1. monoclinic InNi₂Mg₈ in C2/m, monoclinic: DFT (r2SCAN) resistivity × MFP, worst axis 18.7 ×10⁻¹⁶ Ω m²
2. cubic TiPaRa₂O₆ in Fm3̄m, cubic: DFT (r2SCAN) mean atoms-in-molecules (AIM) charge on Ra 1.61 e, mean atoms-in-molecules (AIM) charge on Pa 2.82 e, mean atoms-in-molecules (AIM) charge on Ti 2.05 e, mean atoms-in-molecules (AIM) charge on O -1.35 e
3. monoclinic Y₂DyK₃S₆ in C2/m, monoclinic: hybrid DFT (HSE06) (remark: 4f levels left out) calculated smallest direct band-gap energy E_g,dir 3.68 eV
4. NaCuAlF6 in P-31c: DFT (r2SCAN) site-resolved magnetic moment (Cu) 0.79 μB